DFT results

HISS predicts that Cu2Ru (P-3m1, no. 164) has a calculated band gap of 0.00 eV.
DFT (PBEsol) gives Sn2CdPb3S6 (C2/m, no. 12) a bulk modulus of 53 GPa.
HSE06+D3 predicts that N (Immm, no. 71) (remark: doubtful: two programs disagree under rev-vdW-DF2) has a lattice constant a of 3.642 Å, a lattice constant b of 4.666 Å and a lattice constant c of 5.009 Å.
HSE06 hybrid DFT gives Pd3Nb3Ti3ZrHf2 (Cmm2, no. 35) a formation energy of -0.35 eV/atom.
AM05 gives SnCu (P6/mmm, no. 191) a density of states within about 0.2 eV of the Fermi level of 0.392 states/eV per atom.
HSEsol gives AlGaNP (Pmc2_1, no. 26) (under 3 GPa pressure) a calculated band gap of 1.05 eV.
PET-OMAD-S (machine-learned potential) predicts that ordered ZnSe0.6Te0.4 (R3m, no. 160) has a formation energy of -0.54 eV/atom.
r2SCAN meta-GGA gives Ti3Ni2Ga (P4/mmm) a volume of 14.1 Å³/atom.
optB86b-vdW predicts that Ag3Mg2Sr (P6/mmm, no. 191) has a calculated band gap of 0.00 eV.
r2SCAN meta-GGA predicts that HgCu2SiSTe2Se (Cm, no. 8) (sheared by +3.6% between the [001] and [010] axes) has a mean distance to the nearest neighbour of 2.373 Å, a shortest distance from S to its first shell of neighbours of 2.138 Å and a longest distance from S to its first shell of neighbours of 2.301 Å.
HSE06 hybrid DFT predicts that Zn2PtBaGe (I4mm, no. 107) has a calculated band gap of 0.00 eV.
r2SCAN meta-GGA gives GaPd4 (Cmmm, no. 65) (in the unit cell of Pd4Si) a density of states within about 0.2 eV of the Fermi level of 0.471 states/eV per atom.
HSE06 hybrid DFT gives ordered Zn0.5Hg0.5Te (P3m1, no. 156) ((11-20) in-plane biaxial strain of -1.5%) a volume of 31.6 Å³/atom.
DFT-LDA gives LaAgCdSb2 (P3m1) a volume of 27.0 Å³/atom.
r2SCAN meta-GGA predicts that CrTa3 (Immm, no. 71) has a calculated band gap of 0.00 eV.
r2SCAN meta-GGA gives AgCsF2 (R-3m, no. 166) (remark: without LO-TO splitting) a highest zone-center phonon frequency of 477 cm-1.
WC predicts that RuMnTiHf (P4mm, no. 99) has a net magnetic moment of 0.13 μB/atom.
r²SCAN+D3(BJ)-ATM predicts that Rb6OTe2 (P-3m1, no. 164) has a formation energy of -1.23 eV/atom.
PET-OMAD-S (machine-learned potential) predicts that HfVPt2 (Imma) has a bulk modulus of 190 GPa.
Stillinger-Weber (force field) gives Hg3SSe2 (P3m1, no. 156) (remark: without LO-TO splitting) a highest zone-center phonon frequency of 338 cm-1.
DFT (PBEsol) gives Ta2W5Nb (I4/mmm, no. 139) a phonon-limited resistivity at 300 K of 3.7 μΩ cm.
HSE06 hybrid DFT gives AlGa3P2Sb2 (P3m1, no. 156) a lowest optical phonon at the zone centre (negative if imaginary) of 44.01 cm⁻¹.
DFT-LDA gives SrCa2O3 (P-3m1, no. 164) (remark: without LO-TO splitting) a highest zone-center phonon frequency of 509 cm-1.
DFT-LDA predicts that ordered RhCd0.5Zn1.5 (Cmmm, no. 65) has a formation energy of -0.28 eV/atom.
PET-MAD-S 1.6 (machine-learned potential) predicts that SnMo3Ti3Ge (R3, no. 146) has a formation energy of -0.35 eV/atom.
mBEEF predicts that ordered Mg0.2Zn0.8O (R-3m, no. 166) has a mean electron effective mass of 0.25 m_e.
MS2 predicts that InAuHf (F-43m, no. 216) has a calculated smallest direct gap of 0.797 eV.
DFT (PBEsol) gives Mg3Cd2S2Te3 (R3m, no. 160) ((0001) in-plane biaxial strain of -1%) a calculated smallest direct gap of 0.584 eV.
MACE-MPA-0 (machine-learned potential) gives Al3In3N2As4 (P3m1, no. 156) a volume of 21.6 Å³/atom.
MACE-MPA-0 (machine-learned potential) gives Pt6Ge2Si (P-62m) a volume of 15.4 Å³/atom.
vdW-DF-cx predicts that PbGe9 (I-4m2, no. 119) has a formation energy of 0.09 eV/atom.
r2SCAN meta-GGA gives MgHgTe2 (P3m1) (remark: without LO-TO splitting) a highest zone-center phonon frequency of 264 cm-1.